First-principles data

With DFT (PBEsol), we obtain for hexagonal close-packed lutecium (compare: elements) an Eg (PBEsol) of 0.00 eV. As measured, it has a band gap of 0 eV (a metal, no gap).
Calculations on Ni5Sr2Zn12 in R-3m, #166 (compare: elements) with DFT (PBEsol) yield an Eg (PBEsol) of 0.00 eV.
With DFT (PBEsol), we obtain for In32NP31 in P-43m, #215 (compare: mixture) an Eg (PBEsol) of 0.32 eV.
With DFT (PBEsol), we obtain for La3Sn in Pm-3m, #221 (compare: elements) an Eg (PBEsol) of 0.00 eV.